## umangite (Cu3Se2)
DFT-r2SCAN results
Curie temperature: 34 K
mean-field critical temperature: 50 K
θ_CW: 49 K
spin-wave exchange stiffness D: 137 meV Å²
magnetic exchange stiffness (A_ex): 0.26 pJ/m

## InAl3Sb4 (P-43m), interstitial H
DD-RSH-CAM results
transition level ε(+/-) measured from the VBM: 0.65 eV
transition level ε(+/-) measured down from the CBM: 0.89 eV

## barium gold oxide Ba5Au2O2 (#12)
r²SCAN+rVV10 results
electric field gradient (EFG) V_zz at gold nuclei: 13.2 ×10²¹ V/m²
EFG asymmetry parameter η at the Au site: 0.77
Au quadrupolar coupling constant C_Q (absolute value): 175 MHz
maximum gold nuclear quadrupole resonance (NQR) frequency: 95.6 MHz

## AgCuF4 (P21/c)
DFT-r2SCAN results
root-mean-square displacement of Ag along one axis at 0 K: 0.041 Å
root-mean-square displacement of Cu along one axis at 0 K: 0.043 Å
root-mean-square displacement of F along one axis at 0 K: 0.068 Å

## Nb3Ir on In2AsP(001)
DFT-r2SCAN results
interfacial energy γ: 0.39 J m-2

## PdAg6Au2 intermetallic (#12)
DFT-r2SCAN results
EFG asymmetry parameter η at the Pd site: 0.02
electric field gradient (EFG) V_zz at gold nuclei: 3.08 ×10²¹ V/m²
EFG asymmetry parameter η at the Au site: 0.29

## Ti(IO3)4 (#2)
DFT-r2SCAN results
electron effective mass including polaronic renormalisation: 1.8 m_e

## Y2GeO5 (#15), neutral Ge vacancy, Ge-rich limit
DFT-r2SCAN results
unrelaxed defect formation energy: 12.10 eV

## Ta5Cr intermetallic (#12)
r²SCAN + SOC results
Cr orbital magnetic moment (spin quantization axis along b): -0.040 Bohr magnetons
orbital moment of Cr with magnetisation in the [−0.27 0 1] direction: -0.037 Bohr magnetons

## rubidium mercury uranium iodide RbHg2UI6 (#148)
r²SCAN+U results
Hg quadrupolar coupling constant C_Q (absolute value): 24.4 MHz
maximum mercury nuclear quadrupole resonance (NQR) frequency: 12.2 MHz

## stannite Cu2CdSnS4 (I-42m), Sb on Sn's site
DFT-HSE06 results
transition level ε(+/0) measured from the VBM: 0.79 eV
transition level ε(+/0) measured down from the CBM: 0.42 eV
transition level ε(0/-) measured from the VBM: 1.21 eV
transition level ε(0/-) measured down from the CBM: 0.00 eV

## lanthanum titanium oxide La2Ti2O7 (#4), single point on the r2SCAN geometry
G₀W₀@r²SCAN results
calculated direct gap E_g^dir: 4.63 eV
measured: optical gap = 4.0 eV